r2SCAN meta-GGA run on lithium ditungstate (Li₂W₂O₇) (P-1) finished: shear modulus = 29.8 GPa, Young's modulus = 77.3 GPa, Poisson ratio = 0.30, density = 6.03 g/cm³, hydrostatic bulk modulus = 61.8 GPa, universal anisotropy index = 1.5
r2SCAN meta-GGA run on Ti₃NiAl₂N (Fd-3m) finished: shear modulus = 135 GPa, Young's modulus = 323 GPa, Poisson ratio = 0.20, density = 4.95 g/cm³, hydrostatic bulk modulus = 177 GPa, universal anisotropy index = 0.00
r2SCAN meta-GGA run on Y₃CoAg (P-1) finished: shear modulus = 16.1 GPa, Young's modulus = 43.9 GPa, Poisson ratio = 0.37, density = 5.79 g/cm³, hydrostatic bulk modulus = 53.7 GPa, universal anisotropy index = 2.2
r²SCAN+rVV10 run on C₁₄H₁₄AgClN₄O₆ (C2/c) finished: shear modulus = 13.0 GPa, Young's modulus = 33.1 GPa, Poisson ratio = 0.27, density = 2.10 g/cm³, hydrostatic bulk modulus = 18.4 GPa, universal anisotropy index = 3.4